DFT results

* Si–Si bond scission in Si(OH)3-Si(SiH3)2GeH3 (SiGe cluster model) by aqueous F⁻, with 3 extra explicit water molecules and 1 M etchant, via an associative route: PBE0-D3(BJ)/SMD//B3LYP-D4 (remark: this method missed its lab check; the change with temperature is unreliable) log10 of the Eyring rate constant per bond (s⁻¹) at 80 °C and 1 M etchant 4.5
* transfer of one hydrogen atom from H2O2* to the surface, leaving OOH*, on Ir(111) initially covered with 1.9 EtCp groups/nm², cell cross-section 1.61 nm^2: rev-vdW-DF2 (remark: this method missed its lab check on clean surfaces' barriers; an adsorbed state may be short-lived) E_TS − E(separately adsorbed products) 0.44 eV
* wurtzite gallium nitride, Sc–O defect pair (Sc(Ga)–O(N)), charge +1, atom: N with 3 Ga at 1.94 to 1.95 Å and 1 Sc at 2.06 Å, 2.1 Å from the defect: DFT (r2SCAN) QTAIM atomic charge of N in the ground state -1.66 e, defect-induced change in the Bader charge on nitrogen -0.05 e
* SiH2Cl2 on the clean SrO-terminated tetragonal SrTiO3(001) surface, molecular adsorption, coverage 0.83 nm⁻²: r2SCAN+rVV10 (remark: the real surface's reconstruction is left out; a bond of the surface opens) shortest bond length between an Cl atom of the adsorbate and an Sr atom of the surface 3.12 angstrom, shortest bond length between an Si atom of the adsorbate and an O atom of the surface 1.62 angstrom, largest Si-Cl bond length change upon adsorption 0.301 angstrom, largest Si-H bond length change upon adsorption 0.009 angstrom